hydroxylated monoclinic ZrO2(-111), with 4.5 bridging OH per nm², O atom (bonded to C and Si, and to Zr of the surface; accepting an H bond from O) of intact adsorbed SiMe3(OEt), coverage 0.75 per nm² by HSE06 ΔSCF on r2SCAN+rVV10 geometries (remark: not checked against measurements; a bond of the surface opens) => core-level O 1s binding-energy shift (relative to O bonded to C and Si in gaseous SiMe3(OEt)) 0.38 eV
non-crystalline Ga-Zn oxide of metal composition Ga:Zn = 5:1, O atom (neighbours Ga at 1.85 Å (which has 4 O), Ga at 1.87 Å (4 O), Zn at 2.00 Å (4 O); 2.5 Å from the defect) at an O vacancy holding one H (charge +1; as H on metal; the missing O was bonded to 2 Ga and 1 Zn; nearest metals Ga at 1.7 Å, Zn at 2.0 Å, Ga at 2.5 Å, Ga at 2.8 Å and Ga at 3.2 Å) by LAK ΔSCF on r2SCAN geometries (remark: not checked against measurements; a learned potential made the glass; without the cell's charged background, about 0.2 eV higher per unit of positive charge) => E$_{B}$(O 1s) − ⟨E$_{B}$(O 1s, defect-free film)⟩ 0.42 eV
HfO$_{2}$/SiO$_{2}$/strained-Si$_{0.75}$Ge$_{0.25}$(001) stack (Si in-plane lattice parameter), O atom (bonded to 1 Si at 1.60 Å and 1 Hf at 1.93 Å with an angle of 130°; 2.8 Å from the defect's centre; 2.4 Å into the amorphous SiO2 from the SiO2/HfO2 interface nearest the channel's lower face) at interstitial H (charge -1; 2.0 Å into the amorphous SiO2 from the Si0.75Ge0.25/SiO2 interface at the channel's lower face) in a stack by r2SCAN ΔSCF on HSE06 geometries (remark: atoms' shifts narrowly missed their lab check; one small model of the interface; the alloy is an ordered stand-in; atoms move off their sites) => O 1s core-level shift relative to the same atom in the defect-free structure -0.41 eV
non-crystalline In-Ga oxide of metal composition In:Ga = 2:1, O atom (neighbours Ga at 1.84 Å (which has 4 O), In at 2.14 Å (5 O), In at 2.15 Å (6 O)), melt-quench model no. 6, without defects by HSE06 ΔSCF on r2SCAN geometries (remark: not checked against measurements; a learned potential made the glass) => E$_{B}$(O 1s) − ⟨E$_{B}$(O 1s, defect-free film)⟩ -0.06 eV
amorphous In-Ga-Zn-O (In:Ga:Zn = 2:1:2), O atom (of a hydroxyl; neighbours Zn at 1.95 Å (which has 4 O), Zn at 1.99 Å (4 O), Zn at 2.10 Å (4 O); H at 1.023 and 2.28 Å; 1.02 Å from the defect) at two interstitial H from a split H2 (charge 0; as one H on metal and a hydroxyl; the metals nearest to either H are In at 1.9 Å, Zn at 2.4 Å, Zn at 2.4 Å, Zn at 2.5 Å and Zn at 2.5 Å) by HSE06 ΔSCF on r2SCAN geometries (remark: a learned potential made the glass) => E$_{B}$(O 1s) − ⟨E$_{B}$(O 1s, defect-free film)⟩ 1.37 eV
non-crystalline SiO$_{2}$ layer over a non-crystalline InGaZnO$_{4}$ underlayer, O atom (bonded to 2 Si at 1.60 to 1.63 Å with an angle of 158°; 4.6 Å from the defect's centre; 1.3 Å into the amorphous SiO2 from the interface) at an O vacancy with added F (charge +1; 5.7 Å into the amorphous SiO2 from the interface) in a stack by r2SCAN ΔSCF on HSE06 geometries (remark: atoms' shifts narrowly missed their lab check; one small model of the interface) => O 1s core-level shift relative to the same atom in the defect-free structure 2.36 eV
non-crystalline Ga-Zn oxide of metal composition Ga:Zn = 1:2, O atom (neighbours Ga at 1.88 Å (which has 4 O), Zn at 1.97 Å (4 O), Zn at 2.02 Å (4 O), Zn at 2.42 Å (5 O)), melt-quench model no. 7, without defects by HSE06 ΔSCF on r2SCAN geometries (remark: not checked against measurements; a learned potential made the glass) => E$_{B}$(O 1s) − ⟨E$_{B}$(O 1s, defect-free film)⟩ -0.27 eV
amorphous InGaZnO$_{4}$ with 6.9 OH groups/nm², O atom (in C6H15O3Ti; bonded to C and Ti) of the adsorbed product of the step O-Ti(OiPr)3* + H2O → O-Ti(OH)(OiPr)2* + iPrOH (earlier: Ti(OiPr)4 binds at O-H and loses OiPr as iPrOH), at a coverage of 0.86/nm² by PBEsol ΔSCF on r2SCAN+rVV10 geometries (remark: not checked against measurements; one small patch, and a learned potential made the glass; the surface is metastable, as it has a lower form; the product may have lower forms) => O 1s core-level shift (CLS) vs. O bonded to C and Ti in gas-phase Ti(OiPr)4 -0.45 eV
non-crystalline Al$_{2}$O$_{3}$ layer over a non-crystalline SiO$_{2}$ underlayer, O atom (bonded to 3 Al at 1.73 to 1.88 Å; 3.7 Å from the defect's centre; 5.4 Å into the amorphous Al2O3 from the other interface) at an O vacancy (charge 0; 4.4 Å into the amorphous Al2O3 from the interface) in a stack by PBEsol ΔSCF on HSE06 geometries (remark: atoms' shifts narrowly missed their lab check; one small model of the interface; includes a wider rearrangement of the stack; atoms move off their sites) => O 1s core-level shift relative to the same atom in the defect-free structure 0.77 eV, O 1s initial-state shift referenced to the same atom without the defect 0.73 eV, O 1s chemical shift due to final-state effects, relative to the same atom in the defect-free system 0.04 eV
amorphous In-Ga-Zn-O (In:Ga:Zn = 3:1:1), O atom (neighbours Ga at 1.92 Å (which has 5 O), In at 2.08 Å (4 O), Zn at 2.09 Å (5 O), In at 2.22 Å (6 O)), melt-quench model no. 8, without defects by r2SCAN ΔSCF (remark: not checked against measurements; a learned potential made the glass) => E$_{B}$(O 1s) − ⟨E$_{B}$(O 1s, defect-free film)⟩ 0.61 eV
amorphous In-Ga-Zn oxide (In:Ga:Zn = 1:3:2), random atom, defect-free by LAK ΔSCF on r2SCAN geometries (remark: not checked against measurements; a learned potential made the glass) => mean O 1s binding-energy shift of the 4 sites coordinated by 1 Ga and 2 Zn, referenced to the mean for O in the defect-free film -0.31 eV, mean O 1s binding-energy shift of the 3 sites coordinated by 1 Ga and 3 Zn, referenced to the mean for O in the defect-free film -0.27 eV, mean O 1s binding-energy shift of the 4 sites coordinated by 2 In and 1 Ga, referenced to the mean for O in the defect-free film -0.50 eV, mean O 1s binding-energy shift of the 7 sites coordinated by 1 In and 2 Ga, referenced to the mean for O in the defect-free film 0.14 eV, site-averaged O 1s CLS in 1 In + 1 Ga + 1 Zn coordination (5 sites, site BE minus mean O BE in the defect-free film) -0.38 eV, mean O 1s binding-energy shift of the 3 sites coordinated by 1 In and 3 Zn, referenced to the mean for O in the defect-free film -0.42 eV
tetragonal SrTiO3 (space group I4/mcm), Au on Ti's site, charge -1, atom: O with 1 Ti at 1.95 Å, 1 Au at 2.01 Å and 4 Sr at 2.59 to 2.98 Å, 2.0 Å from the defect by PBEsol ΔSCF on r2SCAN geometries (remark: such values missed their lab check) => oxygen 1s core-electron binding energy minus its value at the same site in the defect-free lattice 0.41 eV, O 1s XPS chemical shift vs. the mean of all oxygen sites in the defect-free crystal 0.40 eV
amorphous In-Ga-Zn oxide (In:Ga:Zn = 3:2:1), hydroxyl's O at an O vacancy holding two H (charge +2) by LAK ΔSCF on r2SCAN geometries (remark: a learned potential made the glass; without the cell's charged background, about 0.2 eV higher per unit of positive charge) => avg. ΔBE(O 1s) (8 sites, vs. mean O BE of the defect-free film) 1.79 eV, ΔBE(O 1s) relative to the O mean in the defect-free film (min of 8 sites) 1.09 eV, ΔBE(O 1s) relative to the O mean in the defect-free film (max of 8 sites) 2.15 eV, mean O 1s binding-energy shift of the 3 sites coordinated by 2 In and 1 Ga, referenced to the mean for O in the defect-free film 1.74 eV, mean O 1s binding-energy shift of the 4 sites coordinated by 1 In and 1 Ga, referenced to the mean for O in the defect-free film 2.01 eV
α-cristobalite SiO2(101) with 4.9 single silanols per nm², O atom (in Cl2HO3Si; bonded to H and O; accepting an H bond from O, donating an H bond to O) of the adsorbed product of the step O-SiHCl2* + O3 → O-SiCl2(OOOH)* (earlier: SiHCl3 binds at O-H and loses Cl as HCl), coverage 0.61 per nm² by r2SCAN ΔSCF on r2SCAN+rVV10 geometries (remark: not checked against measurements; the product may have lower forms; less sure, as electrons probably drifted into a level that the hole pulls down) => O 1s core-level shift with respect to O bound to another O in gaseous O$_{3}$ -2.02 eV, O 1s binding-energy shift due to final-state effects (relative to O bonded to O in O$_{3}$ gas) -1.20 eV
amorphous In-Ga-Zn-O (In:Ga:Zn = 2:3:1), O atom (neighbours Ga at 1.94 Å (which has 3 O), Zn at 1.99 Å (4 O), In at 2.12 Å (5 O), In at 2.38 Å (4 O); 2.15 Å from the defect) at an O vacancy holding one H (charge -1; as H on metal; the missing O was bonded to 2 In and 1 Ga; nearest metals In at 1.6 Å, Ga at 2.4 Å, In at 2.4 Å, Ga at 2.8 Å and Zn at 3.1 Å) by HSE06 ΔSCF on r2SCAN geometries (remark: not checked against measurements; a learned potential made the glass; metals trap two of the electrons, and in HSE06 such forms are almost never as stable as charge +1; without the cell's charged background, about 0.2 eV higher per unit of positive charge) => E$_{B}$(O 1s) − ⟨E$_{B}$(O 1s, defect-free film)⟩ 0.03 eV
clean W(110) surface, O atom (in C3NiO3; bonded to C) of the adsorbed product of the step Ni(CO)4 → Ni(CO)3* + CO*, at a coverage of 0.88/nm² by PBEsol ΔSCF on r2SCAN+rVV10 geometries (remark: not checked against measurements; the product may have lower forms; a charge-transfer final state, so the main line may lie higher) => BE(O 1s) + Φ(adsorbate-free surface) − BE(O 1s, O bonded to C in Ni(CO)$_{4}$ gas) -2.70 eV